Calculated properties

When EtCp adsorbed on Ni(111) is calculated with rev-vdW-DF2, the shortest C–Ni bond length between adsorbate and surface is 2.00 Å and the r$_{max}$(C–C), adsorbate-internal bonds is 1.54 Å.

We ran RPBE on CF adsorbed on bare NiAl(110) (coverage 1.08 per nm², intact) (remark: at best metastable, as a reacted form is lower in r2SCAN+rVV10) and found that its shortest bond from adsorbate C to surface Ni is 1.93 Å.

We ran rev-vdW-DF2 on CH$_{3}$NCHC(CH$_{2}$)O adsorbate on Ni-terminated δ-Ni$_{2}$Si(100) (lattice axes b < a < c) and found that its shortest C–Ni bond length between adsorbate and surface is 2.03 Å, its shortest O–Si bond length between adsorbate and surface is 1.74 Å, its shortest N–Si bond length between adsorbate and surface is 1.90 Å, its shortest N–Ni bond length between adsorbate and surface is 2.00 Å, its r$_{max}$(C–C), adsorbate-internal bonds is 1.48 Å and its d_C–O of the adsorbed species is 1.39 Å.